Calculated properties

crystal, symmetry, system, functional, remark, result
Al4HfTa2, I4/mmm, -, hybrid DFT (HSE06), "doubtful: the average over energy may be far from the value at the Fermi level itself, and can even change the other way", DOS within ~0.2 eV of E_F 0.227 states/eV per atom
Zr4PtGe, I422, -, DFT-PBEsol, -, DOS within ~0.2 eV of E_F 1.043 states/eV per atom; VRH shear modulus G 37.21 GPa; isotropic Young's modulus in the Voigt–Reuss–Hill (VRH) scheme 102.3 GPa; elastic tensor component C11 191.5 GPa; elastic tensor component C12 114.3 GPa; elastic tensor component C13 112.6 GPa
AlBaGa2Zn, I-4m2, -, DFT-PBEsol, -, DOS within ~0.2 eV of E_F 0.331 states/eV per atom
Au3Rh, Pm-3m, -, DFT (r2SCAN), doubtful, DOS within ~0.2 eV of E_F 0.856 states/eV per atom
WZrO4, Imm2, -, PBEsol+U, -, DOS within ~0.2 eV of E_F 0.639 states/eV per atom
SnSiC, Imm2, on the lattice of GeSiC, vdW-DF-cx, -, DOS within ~0.2 eV of E_F 0.173 states/eV per atom
AlCu4Ti, Cmmm, -, optB86b-vdW, -, DOS within ~0.2 eV of E_F 0.312 states/eV per atom
L12 NiPt3, Pm-3m, [110]–[001] shear strain: +4.5%, optB88-vdW, -, DOS within ~0.2 eV of E_F 1.656 states/eV per atom; average Fermi velocity 2.784 10⁵ m/s; degree of spin polarisation around E_F -42.40 %; maximum site-projected spin moment 0.707 μB; shearing stress (τ) 4.288 GPa
Mo4NbV, Cmmm, -, DFT-PBEsol, -, "DOS within ~0.2 eV of E_F 0.509 states/eV per atom; VRH shear modulus G 106.5 GPa; isotropic Young's modulus in the Voigt–Reuss–Hill (VRH) scheme 279.6 GPa; isotropically averaged Drude plasma energy 7.038 eV; bulk resistivity × MFP, directional mean 7.837 10⁻¹⁶ Ω m²; isotropic Poisson ratio (VRH) 0.314"
Ti3Fe2Zn, P4/mmm, at 5 GPa, DFT (LDA), -, DOS within ~0.2 eV of E_F 0.492 states/eV per atom
Ti6InGa, P-6m2, -, DFT-PBEsol, -, DOS within ~0.2 eV of E_F 0.963 states/eV per atom; VRH shear modulus G 51.09 GPa; isotropic Young's modulus in the Voigt–Reuss–Hill (VRH) scheme 134.6 GPa; elastic tensor component C11 188.6 GPa; elastic tensor component C12 100.2 GPa; elastic tensor component C13 71.99 GPa
Ag3BaGa, I4mm, -, LDA (VWN), -, DOS within ~0.2 eV of E_F 0.513 states/eV per atom
Cu3Ru5, Amm2, -, r²SCAN+SOC, -, DOS within ~0.2 eV of E_F 1.073 states/eV per atom
IrPt2Al2, P-3m1, at 10 GPa, hybrid DFT (HSE06), -, DOS within ~0.2 eV of E_F 0.194 states/eV per atom
NbW3, Pmm2, -, DFT (LDA), doubtful, DOS within ~0.2 eV of E_F 0.719 states/eV per atom
NiAg2Sn2, P-6m2, -, HSE12, -, DOS within ~0.2 eV of E_F 0.252 states/eV per atom